* RuCrP2 [Pmc21]: SevenNet-l3i5 (machine-learned potential) volume 12.9 Å³/atom
* Co3 Cu1 Ni2 W2 [C2]: SevenNet-0 (machine-learned potential) (remark: doubtful: it relaxed to a cell whose proportions differ from the given one's by over 8%) volume 12.2 Å³/atom